Simulation summary

amorphous InGaZnO4 generated with a cooling rate of 270 K/ps, O atom (bonded to 1 In and 3 Zn; 3.80 Å from the defect) at interstitial H (charge -1; as a hydroxyl; nearest metals Ga at 2.4 Å, In at 2.5 Å, Zn at 2.6 Å, In at 2.7 Å and Zn at 2.7 Å); HSE06 on r2SCAN geometries (remark: such values missed their lab check; a learned potential made the glass; it may ionize in a larger cell; metals trap two of the electrons, and in HSE06 such forms are almost never as stable as charge +1; includes a lasting rearrangement of the glass); C_Q(¹⁷O): 2.46 MHz
thermal ALD cycle MoO2Br2 → purge → SiH4 → purge → H2 → purge for Mo3Si on the Si-terminated (110) surface of Mo3Si, doses: 10 Pa for 2 s then 100 Pa for 10 s then 100 Pa for 10 s, with 5 s purges; a mean-field microkinetic model on optB88-vdW//rev-vdW-DF2 (worse than guessing on published processes) (remark: this model missed its lab check; some by-products' volatility is assumed; saturation is unsure, as dense layers rebuild the surface; no growth of Mo3Si, with solid SiO2 favoured; that may be false, as this functional puts deposition too far uphill); net GPC (Mo, 200 °C): 0.045 atoms/nm²; net GPC (Si, 200 °C): 0.090 atoms/nm²
bare (111)-oriented rhodium surface, Si atom (in C2H6Si; bonded to 2 C, and to 3 Rh of the surface) of reacted SiMe3Cl (split into C2H6Si (on Rh), CH3 (on Rh) and Cl (on Rh)), θ = 1.01 nm⁻²; r2SCAN+rVV10 (remark: other products may be lower); length of the shortest silicon–carbon bond: 1.88 angstrom; distance from Si to its farthest bonded C neighbor: 1.89 angstrom; shortest adsorbate–surface Si–Rh distance: 2.28 angstrom; longest Si–Rh bond length to the surface: 2.91 angstrom; height z (z = 0 at the top heavy atom of the adsorbate-free surface): 2.0 angstrom
*CH3CNC → *CH2CNC + *H over Ru(0001); harmonic transition-state theory on optB88-vdW//rev-vdW-DF2 (remark: the same calculation in rev-vdW-DF2 missed its lab check on barriers); log10 kf(200 °C) in s⁻¹: 9.0; log10 kf(300 °C) in s⁻¹: 9.7; log10 kf(400 °C) in s⁻¹: 10.2; base-10 logarithm of the per-site reverse rate constant in s⁻¹ at 300 °C and unit coverages: 7.8